crystal & symmetry & case & functional & remark & result \\
\hline
MnCo & P4/mmm, No. 123 & (110) biaxial strain, ε = -1% & GGA-PBE & doubtful: it includes the strain energy of another functional's geometry & strain energy 11.39 meV per atom \\
InGa$_6$Sb$_7$ & Imm2, No. 44 & -0.75% [010] uniaxial strain & MACE-MPA-0 (machine-learned potential) & - & strain energy 0.352 meV per atom; uniaxial tensile stress (negative in compression) -0.494 GPa \\